DFT-HSE06 gives Se substituting for As in Sc2PAs (P4/mmm) (1 in 8) an average DOS within approximately ±0.4 eV of the Fermi level of 0.111 states/eV per atom.

DFT-r2SCAN gives the (001) surface of MnNiGe (Pnma) (3.5 Å film) an average DOS within approximately ±0.2 eV of the Fermi level of 0.418 states/eV per atom, a spin polarization ratio near the Fermi energy of -38.82 % and a largest atomic spin magnetic moment of 4.219 Bohr magnetons.